Computed values

cadmium(II) telluride (CdTe) (space group F-43m), in shear on (001) along [100], other stresses relaxed | r2SCAN | separation of the cadmium–tellurium neighbours most extended by the load when sheared to 0% strain 2.838 Å | separation of the cadmium–tellurium neighbours most extended by the load when sheared to 1.4% strain 2.840 Å | separation of the cadmium–tellurium neighbours most extended by the load when sheared to 3.5% strain 2.845 Å | separation of the cadmium–tellurium neighbours most extended by the load when sheared to 7% strain 2.854 Å | separation of the cadmium–tellurium neighbours most extended by the load when sheared to 10.5% strain 2.864 Å | separation of the cadmium–tellurium neighbours most extended by the load when sheared to 14% strain 2.876 Å